Calculated properties

DFT (PBEsol) predicts that Ta3Fe7CoSn in R3m has a V/N of 12.7 Å^3/atom.
rVV10 predicts that the point defect Gd_Nb in 2H-NbS2 in P63/mmc (1 in 8) (remark: doubtful) has a total spin magnetic moment of the cell of 6.969 μB.
r2SCAN meta-GGA gives a (110) slab of MgAgSn in I4/mmm (9.0 Å film) a specific surface energy of 0.60 J/m^2.
DFT (PBEsol) predicts that the point defect In_Ge (next to 1 C) in SnGe4C in Cm (6.25% In) has a density of states within about 0.4 eV of the Fermi energy of 0.154 states/eV per atom.
MACE-MPA-0 (machine-learned potential) predicts that the point defect Hf_Np in NpP in Fm-3m (1 in 16) has a substitution energy of -0.92 eV.
SevenNet-0 (machine-learned potential) gives YNbAsO in P4/nmm a bulk modulus B of 44 GPa.
r2SCAN+SOC predicts that RbUAuSe3 in Cmcm has a maximum spin magnetic moment on a single atom of 2.043 μB.
r2SCAN meta-GGA gives the point defect B_i^{0} in NbRh2Cu in P4/mmm (32-atom cell) a maximum host-atom displacement Δr_max of 0.179 Å.
DFT (PBEsol) predicts that TiB in Pnma has a calculated energy gap of 0.00 eV. Experiment gives it a band gap of 0 eV (a metal, no gap).
r2SCAN+SOC predicts that the (010) surface of Pt4Pd3 in Immm (5.9 Å film) (remark: doubtful: it includes the strain energy of another functional's geometry) has a specific surface energy of 1.93 J/m^2.
r2SCAN meta-GGA gives the point defect Be_Mg in ilmenite-type MgTiO3 (1 in 8) a substitution energy of 1.35 eV.
DFT-LDA predicts that a (10-11) slab of Pt3Te2 in R32 (14.1 Å film) has a WF of 4.78 eV.